First-principles data

- In<sub>2</sub>SSe, ultrathin sheet: r2SCAN computed bandgap 2.05 eV
- matlockite-type BrFPb: PBEsol computed bandgap 2.42 eV
- CdCu<sub>4</sub>MgSe<sub>8</sub>Si<sub>2</sub> (No. 6), (001) in-plane biaxial strain of -2%: PBE computed bandgap 0.86 eV
- willemite-II N<sub>4</sub>Si<sub>3</sub> (No. 220), P = 8 GPa: PBE0@PBE computed bandgap 6.29 eV; vs experiment: N4Si3 (amorphous) at ambient pressure: band gap = 5.0 eV (298 K)
- 2H delafossite CuGaO<sub>2</sub>: revPBE computed bandgap 0.68 eV; vs experiment: CuGaO2 (delafossite): optical gap = 3.6 eV (direct absorption edge)
- tantalum molybdenum nitride (TaMoN<sub>2</sub>) (No. 187), P = 6 GPa: r2SCAN computed bandgap 0.00 eV
- GeSi<sub>3</sub> (No. 156): GW (G0W0 from PBE) computed bandgap 0.88 eV
- indium gallium aluminum nitride (InGa<sub>3</sub>Al<sub>2</sub>N<sub>6</sub>) (No. 8): HSE06@PBE computed bandgap 2.80 eV